First-principles data

| Crystal | Symmetry | Functional | Result |
|---|---|---|---|
| LuTiTaO6 | P-31c | HSE | ρ_calc 7.579 g/cc; ⟨d_NN⟩ 1.993 angstrom; lattice parameter a 5.146 angstrom; lattice constant c 9.549 angstrom; avg. NN distance at the Lu site (6 neighbors) 2.269 angstrom |
| CaCu6Ge2 | P4/mmm | r²SCAN | ρ_calc 7.101 g/cc; ⟨d_NN⟩ 2.515 angstrom; lattice parameter a 4.091 angstrom; lattice constant c 7.916 angstrom; avg. NN distance at the Ge site (6 neighbors) 2.482 angstrom |
| Pd₃PtGe₄ | No. 6 | r²SCAN | ρ_calc 10.29 g/cc; ⟨d_NN⟩ 2.488 angstrom; lattice parameter a 5.749 angstrom; unit cell dimension b 3.627 angstrom; lattice constant c 6.226 angstrom; lattice angle β of the conventional cell 90.05 ° |
| PbIn₂ | No. 225 | r²SCAN | ρ_calc 7.374 g/cc; ⟨d_NN⟩ 3.173 angstrom; lattice parameter a 7.328 angstrom; avg. NN distance at the In site (4 neighbors) 3.173 angstrom |
| AlGaInP₃ | No. 156 | r²SCAN | ρ_calc 3.816 g/cc; ⟨d_NN⟩ 2.388 angstrom; lattice parameter a 3.964 angstrom; lattice constant c 9.734 angstrom; avg. NN distance at the P site (4 neighbors) 2.431 angstrom |
| PdCaSi₂Ge | No. 107 | r²SCAN | ρ_calc 4.982 g/cc; ⟨d_NN⟩ 2.571 angstrom; lattice parameter a 4.254 angstrom; lattice constant c 10.14 angstrom; avg. NN distance at the Si site (8 neighbors) 2.751 angstrom |
| Cu₅MgBaP₂ | No. 123 | GGA-PBEsol | ρ_calc 6.145 g/cc; ⟨d_NN⟩ 2.471 angstrom; lattice parameter a 4.012 angstrom; lattice constant c 9.086 angstrom; average Cu-site bond length (first coordination sphere) 2.544 angstrom |
| ordered CuGa₀.₂Al₀.₈ | No. 123 | r²SCAN | ρ_calc 6.278 g/cc; ⟨d_NN⟩ 2.575 angstrom; lattice parameter a 3.092 angstrom; lattice constant c 13.71 angstrom; avg. NN distance at the Cu site (8 neighbors) 2.580 angstrom |